Simulation summary

According to PBE, NbSi2Zr (space group #166) (remark: doubtful: it includes the strain energy of another functional's geometry) has a ΔH_f of -0.48 eV/atom.
According to LDA, AgIr2Ni (space group #123) (in the NiAgCu2 lattice) has a net magnetization of 0.00 Bohr magnetons per atom.
At the MACE-MPA-0 (machine-learned potential) level, cadmium(II) telluride ((001)-plane biaxial strain: +1.2%) shows a strain-induced change in total energy of 0.999 meV per atom and a half-trace of the in-plane stress tensor (compression negative) of 0.361 GPa.
At the HSE06 level, Al3BP4 (space group #215) shows a calculated E_gap of 1.86 eV.